Calculated properties

(111) MgO/ZnO superlattice in the rock-salt structure, repeating sequence of 1 then 1 cation planes, unstressed cell; HSE06 on r²SCAN+rVV10 geometries (remark: not checked against measurements); energy with respect to 0.5 rock-salt MgO + 0.5 wurtzite ZnO: 128.9 meV per formula unit